DFT results

Y2CoNi3Si4 (P-4m2) by DFT-r2SCAN (remark: doubtful: the average over energy may be far from the value at the Fermi level itself, and can even change the other way) => electronic DOS in a window of about ±0.4 eV centered on the Fermi energy 0.423 states/eV per atom
Co2Al3Si (Fd-3m) by DFT (LDA) => electronic DOS in a window of about ±0.4 eV centered on the Fermi energy 0.344 states/eV per atom